Computed values

Crystal & Symmetry & System & Method & Remark & Result \\
\hline
trigonal ZrVI6 & P-31m, #162 & - & HSE06+D3(BJ) & not the ground state & calculated band gap 1.45 eV \\
rhombohedral ordered Zn0.2Hg0.8Te & R3m, #160 & - & hybrid DFT (HSE06) & - & calculated band gap 0.19 eV \\
Y2AgSn & Amm2 & - & hybrid DFT (HSE06) & - & transverse speed of sound in a polycrystal 2.467 km/s; elastic Debye temperature 272.9 K \\
Sr3Al2As3P & C2 & +2.4% uniaxial strain along [100], other dimensions held & hybrid DFT (HSE06) & - & calculated band gap 1.86 eV \\
1T-TiTe2 & - & - & DFT (LDA) & - & density of states within about 0.2 eV of the Fermi level 0.492 states/eV per atom; mean Fermi velocity 4.512 10⁵ m/s \\
tetragonal NiCoGa2 & P4/mmm, #123 & - & WC & - & density of states within about 0.2 eV of the Fermi level 0.477 states/eV per atom; mean Fermi velocity 4.343 10⁵ m/s \\
monoclinic FeCdSn2SbAs3 & Cm, #8 & - & r²SCAN+rVV10 & not the ground state; doubtful: it includes the strain energy of another functional's geometry & formation energy -0.01 eV per atom \\
rhombohedral Ag3Sn4 & R-3m, #166 & - & WC & - & lowest optical phonon at the zone centre (negative if imaginary) 42.29 cm⁻¹ \\
cubic ordered Mg0.75Hg0.25Te & P-43m, #215 & P = 8 GPa & rev-vdW-DF2 & - & volume 29.3 Å³ per atom \\
trigonal VTe2 & P-3m1, #164 & - & LDA (VWN) & - & density of states within about 0.2 eV of the Fermi level 0.942 states/eV per atom; mean Fermi velocity 1.956 10⁵ m/s; spin polarisation near the Fermi level 49.32 %; largest spin moment on one atom 1.140 μB \\
tetragonal KLiWO4 & I-4, #82 & - & evGW0@PBEsol & - & calculated smallest direct gap 7.476 eV \\
monoclinic Fr2Ga2As2O & C2/m, #12 & - & BEEF-vdW & doubtful & electron effective mass 0.15 electron masses \\